* Pb5MgSe3Te3 (P3m1): GFN1-xTB (tight binding) volume 26.8 Å³ per atom